Simulation summary

Within harmonic transition-state theory on optB88-vdW//rev-vdW-DF2, the reaction WOF4* + Si* → WOF3* + SiF* on Si-terminated tetragonal WSi2(112) precovered with 12.9 O per nm² (1.24 nm² cell) (remark: the same calculation in rev-vdW-DF2 missed its lab check on clean surfaces' barriers; the surface itself rearranges; the layer rearranges into a higher form than its reference, and a lower one may exist; the barrier may be too high, as the path starts above the reactants' lowest state; may include a further rebuilding of the surface) is found to have a log₁₀(k_−1/s⁻¹), reverse step, per site with θ = 1 for each reacting adsorbate, T = 300 °C of -11.0. the reaction Ru(chd)(CO)3* → Ru(cyclo[CH2CHCHCHCHCH])(CO)3* + H* on Al/Ru-terminated RuAl(110) (chd: 1,3-cyclohexadiene) was studied in harmonic transition-state theory on optB88-vdW//rev-vdW-DF2 (remark: the same calculation in rev-vdW-DF2 missed its lab check on barriers; a ligand is bound by another atom than usual; the barrier may be far too high, as the path may not begin at the reactant's lowest pose), where its log₁₀(k_−1/s⁻¹), reverse step, per site with θ = 1 for each reacting adsorbate, T = 300 °C equals -2.2.